compound & space group & case & method & remark & result & expt. \\
\hline
β-Si3N4 & P63/m & C on Si's site next to a vacancy of N, on the N site with 3 Si neighbours at a mean 1.74 Å, net spin 0 μB at charge -1 and 1 μB at charge -2, in a metastable form at charge -2 & DD-r²SCAN & - & (2−/−) CTL above the VBM 6.04 eV; (2−/−) CTL below the CBM 0.91 eV & - \\
OH on S's site in free-standing monolayer SnS (puckered) & - & - & rev-vdW-DF2 & such values missed their lab check & (−/+) CTL above the VBM 1.08 eV; (−/+) CTL below the CBM 0.42 eV; (+1/-1) charge transition level relative to the vacuum level -3.71 eV & - \\
InAl3As4 & P-43m & Au on In's site, an ordered alloy & DD-RSH-CAM & spin-orbit coupling matters here, and is left out; less sure for a partly filled d or f shell; a lower state may be missing & (0/+) CTL above the VBM 0.36 eV; (0/+) CTL below the CBM 1.90 eV; (−/0) CTL above the VBM 0.69 eV; (−/0) CTL below the CBM 1.57 eV & - \\
single interstitial Fe atom in a-HfO$_{2}$ & - & average of the lowest-energy sites of the cells & HSE06 on r²SCAN geometries & not checked against measurements; a learned potential made the glass & (2+/3+) CTL above the VBM 2.09 eV; (+/2+) CTL above the VBM 3.90 eV & - \\
zinc blende gallium monophosphide & F$\bar{4}$3m, cubic & iridium on the gallium site (Ir$_{\mathrm{Ga}}$), total spin moment of 1 μB in the +1 charge state and 0 μB in the 0 charge state & DD-r²SCAN & the spin is unsure & (0/+) CTL above the VBM 0.72 eV; (0/+) CTL below the CBM 1.64 eV & - \\
4H-carborundum & - & vacancy-titanium pair (V$_{\mathrm{Si}}$–Ti$_{\mathrm{Si}}$), hk configuration on the Si sublattice, M = 2 μB (q = 0) and 3 μB (q = -1), metastable geometry in the 0 charge state & HISS & the same atoms are lower as another defect; may be a broken-symmetry spin state; the spin is unsure; the pair isn't bound at some charges; this method missed its lab check & (−/0) CTL above the VBM 1.44 eV; (−/0) CTL below the CBM 2.24 eV & - \\
sapphire (aluminium oxide) & - & aluminum self-interstitial (Al$_{\mathrm{i}}$), net magnetization 1 μB (q = 0), 0 μB (q = -1), metastable geometry for q = -1 & r²SCAN & this method missed its lab check & (−/0) CTL above the VBM 6.79 eV; (−/0) CTL below the CBM 0.36 eV & - \\
sphalerite (zinc(II) sulfide) & - & silver on the zinc site (Ag$_{\mathrm{Zn}}$), most stable geometry for each charge state & HSE & not checked against measurements & (−/0) CTL above the VBM 0.60 eV; pressure coefficient of ε(0/-1) − E$_{V}$ 5 meV/GPa; rate of change with pressure of E$_{C}$ − E$_{T}$ for the (0/-1) level 59 meV/GPa & ZnS (phase not stated): defect level above the valence band 720 meV, or 0.72 eV (for Ag, acceptor) \\